CuAu4 (space group No. 139)
functional: EAM (force field)
elastic constant C44: 51.37 GPa
νH: 0.403
polycrystalline P-wave velocity: 3.333 km s⁻¹
transverse wave speed cT in a polycrystalline solid: 1.343 km s⁻¹
θD from elastic constants: 179.9 K

AlGa4P3As2 (space group No. 160)
functional: DFT (LDA)
theoretical direct band gap: 0.963 eV

BClBrI (space group No. 11)
functional: DD-RSH-CAM+SOC
theoretical band-gap energy: 6.35 eV

GaIr2Hf (space group No. 139)
functional: HSE03+SOC
theoretical band-gap energy: 0.00 eV

ScCaSe2 (space group No. 123)
functional: RPA@r²SCAN
formation enthalpy: -1.92 eV/atom

n = 3 Ruddlesden–Popper Ti3Sr4O10, +1.6% biaxial strain parallel to (110), zero out-of-plane strain
functional: DFT-HSE06
theoretical direct band gap: 3.585 eV

ZnCuY2 (space group No. 123)
functional: optB86b-vdW
theoretical band-gap energy: 0.00 eV

CuRhZr4 (space group No. 65)
functional: HSE03+SOC
V/N: 19.3 A^3/atom